Computed values

Calculations on the etch step (*O)2SiF(OH) + HF(g) → (*O)2SiF2 + H2O(g) (HF replacing OH) on amorphous SiO<sub>2</sub> surface with an OH density of 4.1 nm⁻² (Si site with initial d(Si–F) = 1.59 Å and d(Si–O) = 1.59, 1.61, 1.63 Å, 1.45 nm² supercell) with transition-state theory on ωB97M-V//r²SCAN+rVV10 with a CCSD(T) cluster correction (remark: r2SCAN+rVV10 missed its lab check on barriers; one patch of a glass that a learned potential made; one site of one small amorphous model; the reference surface relaxed to a lower form; the surface is metastable, as it has a lower form) yield a log10(rate/s⁻¹) per free site, from the gas at 1 Torr and 25 °C of -8.3, a log10(rate/s⁻¹) per free site, from the gas at 1 Torr and 250 °C of -3.8, a log10(rate/s⁻¹) per free site, from the gas at 1 Torr and 600 °C of -1.3, a base-10 logarithm of the forward rate constant in s⁻¹ at 25 °C, with the adsorbed state as the initial state of -5.4, a base-10 logarithm of the forward rate constant in s⁻¹ at 250 °C, with the adsorbed state as the initial state of 2.0 and a base-10 logarithm of the forward rate constant in s⁻¹ at 600 °C, with the adsorbed state as the initial state of 5.9.
With transition-state theory on HSE06-D3(BJ)//r²SCAN+rVV10 with a ωB97M-V cluster correction, we obtain for the etch step (*Si)3Si(CH3) + HF(g) → (*Si)3SiF + CH4(g) (HF replacing CH3) on CH<sub>3</sub>-Si(111) (every atop Si site bearing one CH<sub>3</sub>) (A<sub>cell</sub> = 1.15 nm²) (remark: r2SCAN+rVV10 missed its lab check on barriers) a log10(r/s⁻¹) for barrier crossing per vacant site from the gas at 1 Torr and 25 °C of -30.3, a log10(r/s⁻¹) for barrier crossing per vacant site from the gas at 1 Torr and 250 °C of -16.0 and a log10(r/s⁻¹) for barrier crossing per vacant site from the gas at 1 Torr and 600 °C of -8.3.